Computed values

monoclinic Ba2Cu2S5Zr in C2/m, monoclinic, at 300 K; DFT (r2SCAN); κ_L along a in a single 100 nm grain 1.2 W/(m·K); b-axis κ_ph within one 100 nm crystallite 2.5 W/(m·K); κ_L ∥ c (within one 100 nm grain) 1.1 W/(m·K)
hexagonal Ba2CuMg2P3 in P6_3/mmc, hexagonal, at 600 K; DFT (r2SCAN); κ_L along a in a single 100 nm grain 1.4 W/(m·K); b-axis κ_ph within one 100 nm crystallite 1.4 W/(m·K); κ_L ∥ c (within one 100 nm grain) 0.72 W/(m·K)
tetragonal CuGaTe4Zn2 in I-42m, tetragonal, at 600 K; r2SCAN+rVV10; κ_L along a in a single 100 nm grain 3.1 W/(m·K); b-axis κ_ph within one 100 nm crystallite 3.1 W/(m·K); κ_L ∥ c (within one 100 nm grain) 2.9 W/(m·K)
monoclinic BiO3Sc, at 600 K; DFT (r2SCAN); κ_L along a in a single 100 nm grain 1.4 W/(m·K); b-axis κ_ph within one 100 nm crystallite 1.3 W/(m·K); κ_L ∥ c (within one 100 nm grain) 1.4 W/(m·K)
rhombohedral B2O6ScY in R-3, rhombohedral, at 300 K; DFT (r2SCAN); κ_L along a in a single 100 nm grain 6.5 W/(m·K); b-axis κ_ph within one 100 nm crystallite 6.5 W/(m·K); κ_L ∥ c (within one 100 nm grain) 4.6 W/(m·K)
orthorhombic Al2AsMnO8 in Cmmm, orthorhombic, at 300 K; r2SCAN+U; κ_L along a in a single 100 nm grain 15 W/(m·K); b-axis κ_ph within one 100 nm crystallite 12 W/(m·K); κ_L ∥ c (within one 100 nm grain) 25 W/(m·K)
rhombohedral LaSSbZn in R-3m, rhombohedral, at 300 K; r2SCAN+rVV10; κ_L along a in a single 100 nm grain 2.2 W/(m·K); b-axis κ_ph within one 100 nm crystallite 2.2 W/(m·K); κ_L ∥ c (within one 100 nm grain) 0.79 W/(m·K)
MnTiO4 in P21/c, at 300 K; r2SCAN+U; κ_L along a in a single 100 nm grain 8.9 W/(m·K); b-axis κ_ph within one 100 nm crystallite 8.1 W/(m·K); κ_L ∥ c (within one 100 nm grain) 10 W/(m·K)
orthorhombic CsCuO2 in Cmcm, orthorhombic, at 300 K; DFT (r2SCAN); κ_L along a in a single 100 nm grain 0.75 W/(m·K); b-axis κ_ph within one 100 nm crystallite 0.86 W/(m·K); κ_L ∥ c (within one 100 nm grain) 11 W/(m·K)
monoclinic CeO3Rb2 in C2/m, monoclinic, at 300 K; DFT (r2SCAN); κ_L along a in a single 100 nm grain 1.5 W/(m·K); b-axis κ_ph within one 100 nm crystallite 1.2 W/(m·K); κ_L ∥ c (within one 100 nm grain) 0.86 W/(m·K)
hexagonal HSeY in P-6m2, hexagonal, at 600 K; DFT (r2SCAN); κ_L along a in a single 100 nm grain 8.2 W/(m·K); b-axis κ_ph within one 100 nm crystallite 8.2 W/(m·K); κ_L ∥ c (within one 100 nm grain) 10 W/(m·K)
tetragonal Ba4In2S5Te2 in P4/mbm, tetragonal, at 600 K; r2SCAN+rVV10; κ_L along a in a single 100 nm grain 0.62 W/(m·K); b-axis κ_ph within one 100 nm crystallite 0.62 W/(m·K); κ_L ∥ c (within one 100 nm grain) 0.69 W/(m·K)
monoclinic Ca3Sb4Sr2 in P2_1/c, monoclinic, at 300 K; r2SCAN+rVV10; κ_L along a in a single 100 nm grain 0.68 W/(m·K); b-axis κ_ph within one 100 nm crystallite 0.71 W/(m·K); κ_L ∥ c (within one 100 nm grain) 0.67 W/(m·K)
ScHBrCl in P63mc, at 300 K; r2SCAN+rVV10; κ_L along a in a single 100 nm grain 9.8 W/(m·K); b-axis κ_ph within one 100 nm crystallite 9.8 W/(m·K); κ_L ∥ c (within one 100 nm grain) 0.75 W/(m·K)
SrAlIO6 in P-31c, at 600 K; DFT (r2SCAN); κ_L along a in a single 100 nm grain 4.2 W/(m·K); b-axis κ_ph within one 100 nm crystallite 4.2 W/(m·K); κ_L ∥ c (within one 100 nm grain) 2.0 W/(m·K)
NiPtS4 in P2/m, at 600 K; r2SCAN+rVV10; κ_L along a in a single 100 nm grain 16 W/(m·K); b-axis κ_ph within one 100 nm crystallite 24 W/(m·K); κ_L ∥ c (within one 100 nm grain) 2.3 W/(m·K)
orthorhombic Cd2HgSeTe2 in Cmc2_1, orthorhombic, at 300 K; r2SCAN+rVV10; κ_L along a in a single 100 nm grain 0.58 W/(m·K); b-axis κ_ph within one 100 nm crystallite 0.51 W/(m·K); κ_L ∥ c (within one 100 nm grain) 0.59 W/(m·K)
SrRuO3 in P21/m, at 600 K; DFT (r2SCAN); κ_L along a in a single 100 nm grain 1.6 W/(m·K); b-axis κ_ph within one 100 nm crystallite 5.7 W/(m·K); κ_L ∥ c (within one 100 nm grain) 2.1 W/(m·K)
orthorhombic Ba2Cl2CoO6Se2 in Pnnm, orthorhombic, at 300 K; r2SCAN+U; κ_L along a in a single 100 nm grain 1.2 W/(m·K); b-axis κ_ph within one 100 nm crystallite 0.77 W/(m·K); κ_L ∥ c (within one 100 nm grain) 1.5 W/(m·K)
BaSr3S4 in P4/mmm, at 600 K; r2SCAN+rVV10; κ_L along a in a single 100 nm grain 2.4 W/(m·K); b-axis κ_ph within one 100 nm crystallite 2.4 W/(m·K); κ_L ∥ c (within one 100 nm grain) 1.6 W/(m·K)
orthorhombic O3Rb2Ti in Cmce, orthorhombic, at 300 K; DFT (r2SCAN); κ_L along a in a single 100 nm grain 1.7 W/(m·K); b-axis κ_ph within one 100 nm crystallite 0.74 W/(m·K); κ_L ∥ c (within one 100 nm grain) 0.81 W/(m·K)
Y2SiO4S in Pbcm, at 600 K; DFT (r2SCAN); κ_L along a in a single 100 nm grain 1.6 W/(m·K); b-axis κ_ph within one 100 nm crystallite 2.6 W/(m·K); κ_L ∥ c (within one 100 nm grain) 1.8 W/(m·K)
orthorhombic GeO4V in Cmmm, orthorhombic, at 600 K; r2SCAN+U; κ_L along a in a single 100 nm grain 7.3 W/(m·K); b-axis κ_ph within one 100 nm crystallite 9.2 W/(m·K); κ_L ∥ c (within one 100 nm grain) 12 W/(m·K)
triclinic B2MgMnO5 in P-1, triclinic, at 300 K; r2SCAN+U; κ_L along a in a single 100 nm grain 4.9 W/(m·K); b-axis κ_ph within one 100 nm crystallite 3.8 W/(m·K); κ_L ∥ c (within one 100 nm grain) 3.1 W/(m·K)
CdAlSbTe in R3m, at 300 K; r2SCAN+rVV10; κ_L along a in a single 100 nm grain 5.2 W/(m·K); b-axis κ_ph within one 100 nm crystallite 5.2 W/(m·K); κ_L ∥ c (within one 100 nm grain) 3.0 W/(m·K)
monoclinic Ca2Li4MgN6Si2 in C2/m, monoclinic, at 600 K; DFT (r2SCAN); κ_L along a in a single 100 nm grain 3.5 W/(m·K); b-axis κ_ph within one 100 nm crystallite 3.1 W/(m·K); κ_L ∥ c (within one 100 nm grain) 3.7 W/(m·K)
SrV2(P2O7)2 in P-1, at 300 K; r2SCAN+U; κ_L along a in a single 100 nm grain 2.6 W/(m·K); b-axis κ_ph within one 100 nm crystallite 2.5 W/(m·K); κ_L ∥ c (within one 100 nm grain) 2.0 W/(m·K)
orthorhombic MnO8SbTi2 in Cmmm, orthorhombic, at 600 K; r2SCAN+U; κ_L along a in a single 100 nm grain 4.2 W/(m·K); b-axis κ_ph within one 100 nm crystallite 3.4 W/(m·K); κ_L ∥ c (within one 100 nm grain) 5.5 W/(m·K)